Computed values

Crystal  Space group  System  Functional  Remark  Result
In₃Al₂AsSb₄  Imm2, No. 44  -  PBEsol  -  formation energy -0.11 eV per atom
SnGe3Te4  R-3m  -  SevenNet-0 (machine-learned potential)  -  lowest optical phonon at the zone centre (negative if imaginary) -68.25 cm⁻¹
RhTeBr  R3m, No. 160  -  RS-DDH+SOC  -  calculated band gap 1.11 eV
ScPt₂Cd  P4/mmm, No. 123  at 10 GPa  TM  -  calculated band gap 0.00 eV
BaYCu2Si2  P-3m1  -  HSE03  -  calculated band gap 0.00 eV
PdTaF₆  Fm3̄m, No. 225  at 2 GPa  r2SCAN  -  lattice constant a 8.450 Å; density 4.419 g/cm³; mean distance to the nearest neighbour 1.955 Å; shortest distance from F to its first shell of neighbours 1.902 Å; longest distance from F to its first shell of neighbours 1.902 Å; change in volume -4.534 %
Fe₇Pt  I4/mmm, No. 139  -  HSE06  -  magnetic moment 2.78 μB per atom
HfTaNbWSi₂  Amm2, No. 38  -  r2SCAN+rVV10  -  density of states within about 0.4 eV of the Fermi level 0.586 states/eV per atom
TaCo₄Cu  F4̄3m, No. 216  (001) in-plane biaxial strain of +4.5%  r2SCAN  -  density of states within about 0.2 eV of the Fermi level 0.929 states/eV per atom; spin polarisation near the Fermi level -50.59 %; largest spin moment on one atom 1.600 μB
Ge6SnSSe6  R3m  -  MACE-MPA-0 (machine-learned potential)  without LO-TO splitting  highest zone-center phonon 231 cm⁻¹
scandium dioxide  C2/m, No. 12  (001) in-plane biaxial strain of +1.2%  PBEsol  -  hole mass (harmonic mean over directions) 1.658 m_e; energy relative to the unstrained cell 2.730 meV/atom; mean in-plane stress, positive in tension 3.433 GPa
HfMnCoSn  F-43m  on the lattice of TiMnCoSn  PET-OMat-S (machine-learned potential)  -  bulk modulus 237 GPa
W₃GaC₂  P6₃/mmc, No. 194  -  PBEsol  -  volume 12.2 Å³ per atom
FeNi₃Cu₄  I4/mmm, No. 139  at 15 GPa  r2SCAN  -  magnetic moment 0.49 μB per atom
Hf₂ZrSn₂Te₁₀  P3̄m1, No. 164  -  HSE06+D3(BJ)  -  calculated band gap 0.00 eV
Sc₂InS  R3̄m, No. 166  -  HSE06  -  lowest optical phonon at the zone centre (negative if imaginary) 104.5 cm⁻¹
Nb₄WCr₃N₄  Amm2, No. 38  -0.5% [100] uniaxial strain  r2SCAN  -  lattice constant a 3.019 Å; lattice constant b 6.071 Å; lattice constant c 14.96 Å; density 9.294 g/cm³; mean distance to the nearest neighbour 2.094 Å; shortest distance from N to its first shell of neighbours 2.031 Å
AgAu₂In  Cmc2₁, No. 36  -  PBEsol  -  volume 18.2 Å³ per atom
CaZnCdSeO₆  R3, No. 146  -  HSE06  -  density 5.641 g/cm³; mean distance to the nearest neighbour 1.908 Å; lattice constant a 5.459 Å; lattice constant c 13.44 Å; mean distance from the Se site to its 6 nearest neighbours 1.798 Å
Sc5Co4Ga  P4/mmm  -  LDA  -  magnetic moment 0.00 μB per atom
CdZnO₂  I4̄2d, No. 122  -  HSE06  -  calculated smallest direct gap 1.439 eV
monoclinic aluminum niobate  C2/m, No. 12  +0.75% [010] uniaxial strain  HSE06  -  calculated band gap 5.20 eV
Mn₃Co₄Pd  P4̄m2, No. 115  -  PET-OMat-S (machine-learned potential)  -  bulk modulus 151 GPa
PtPd₃Ni₄  I4/mmm, No. 139  (001) in-plane biaxial strain of +1.5%  SevenNet-l3i5 (machine-learned potential)  -  volume 13.5 Å³ per atom